Calculated properties

Task: estimate the r²SCAN-D4//ωB97X-D3(BJ) result for gaseous CH2FCHF (name: 1,2-difluoroethyl radical) (remark: not checked against measurements).
Answer: vertical ionization energy 9.59 eV, vertical electron affinity 0.10 eV, adiabatic electron affinity (the anion is in loosely held pieces) 1.90 eV and anion vertical detachment energy (the anion is in loosely held pieces) 3.92 eV

Task: estimate the B2GP-PLYP-D3(BJ)//ωB97X-D3(BJ) result for gaseous MeNH2 (name: methylamine).
Answer: vertical ionization energy 9.65 eV and adiabatic ionization energy 8.90 eV

Task: estimate the r²SCAN-D4//ωB97X-D3(BJ) result for gaseous WCp(NO) (name: (cyclopentadienyl)(nitrosyl)tungsten) (remark: not checked against measurements; a ground state's spin is unsure).
Answer: vertical ionization energy 6.73 eV, adiabatic ionization energy 6.56 eV, vertical electron affinity 1.24 eV and adiabatic electron affinity 1.33 eV

Task: estimate the B2GP-PLYP-D3(BJ)//ωB97X-D3(BJ) result for gaseous Zn(NiPr2) (name: (diisopropylamido)zinc) (remark: not checked against measurements).
Answer: vertical ionization energy 7.21 eV, vertical electron affinity 0.97 eV, adiabatic electron affinity 1.24 eV and anion vertical detachment energy 1.61 eV

Task: estimate the ωB97M-V//ωB97X-D3(BJ) result for gaseous Rh(MeCp)2 (name: bis(methylcyclopentadienyl)rhodium) (remark: not checked against measurements).
Answer: vertical ionization energy 4.84 eV and adiabatic ionization energy 4.63 eV

Task: estimate the r²SCAN-D4//ωB97X-D3(BJ) result for gaseous CFClI2 (name: chlorofluorodiiodomethane) (remark: this method's mean absolute error is over its lab check's limit).
Answer: vertical ionization energy 9.14 eV

Task: estimate the B2GP-PLYP-D3(BJ)//ωB97X-D3(BJ) result for gaseous SiMe2(SiMe3) (name: dimethyl(trimethylsilyl)silicon) (remark: not checked against measurements).
Answer: vertical ionization energy 6.85 eV, adiabatic ionization energy 6.03 eV, vertical electron affinity 0.42 eV, adiabatic electron affinity 1.04 eV and anion vertical detachment energy 1.61 eV

Q: What does r²SCAN-D4//ωB97X-D3(BJ) give for gaseous AlCl2(NSi2H6) (name: dichloro(disilylamido)aluminium) (remark: this method's mean absolute error is over its lab check's limit)?
A: The vertical ionization energy is 9.70 eV.

Task: estimate the PBE0-D3(BJ)//ωB97X-D3(BJ) result for gaseous CFBr (name: bromofluoromethylene).
Answer: vertical ionization energy 10.41 eV and adiabatic ionization energy 9.64 eV

Task: estimate the B2GP-PLYP-D3(BJ)//ωB97X-D3(BJ) result for gaseous W(CO)5(OH2) (name: aquapentacarbonyltungsten) (remark: not checked against measurements).
Answer: vertical ionization energy 7.89 eV, adiabatic ionization energy 7.67 eV, vertical electron affinity 0.97 eV, adiabatic electron affinity (the anion is in loosely held pieces) 1.46 eV and anion vertical detachment energy (the anion is in loosely held pieces) 2.60 eV

Task: estimate the B2GP-PLYP-D3(BJ)//ωB97X-D3(BJ) result for gaseous GeHCl2 (name: dichlorogermyl radical) (remark: not checked against measurements).
Answer: vertical ionization energy 9.24 eV, adiabatic ionization energy 8.15 eV, vertical electron affinity 2.08 eV, adiabatic electron affinity 2.97 eV and anion vertical detachment energy 3.58 eV

Q: What does B2GP-PLYP-D3(BJ)//ωB97X-D3(BJ) give for gaseous Se(NH2)(OiPr) (name: amido(isopropoxo)selenium) (remark: not checked against measurements)?
A: The vertical ionization energy is 8.55 eV, the adiabatic electron affinity is 0.35 eV and the anion vertical detachment energy is 2.05 eV.

Q: What does r²SCAN-D4//ωB97X-D3(BJ) give for gaseous TiO(OH)2 (name: dihydroxooxotitanium) (remark: not checked against measurements)?
A: The vertical ionization energy is 11.03 eV, the adiabatic ionization energy is 9.93 eV, the vertical electron affinity is 0.89 eV, the adiabatic electron affinity is 1.17 eV and the anion vertical detachment energy is 1.37 eV.

Task: estimate the CCSD(T)//ωB97X-D3(BJ) result for gaseous RuCpH (name: (cyclopentadienyl)hydridoruthenium) (remark: not checked against measurements).
Answer: vertical ionization energy 7.49 eV, adiabatic ionization energy 7.21 eV and vertical electron affinity 0.47 eV

Task: estimate the B2GP-PLYP-D3(BJ)//ωB97X-D3(BJ) result for gaseous CCl3I (name: trichloroiodomethane).
Answer: vertical ionization energy 9.81 eV

Task: estimate the CCSD(T)//ωB97X-D3(BJ) result for gaseous PtBr2 (name: platinum dibromide) (remark: not checked against measurements).
Answer: vertical ionization energy 10.13 eV, vertical electron affinity 3.50 eV, adiabatic electron affinity 3.62 eV and anion vertical detachment energy 3.75 eV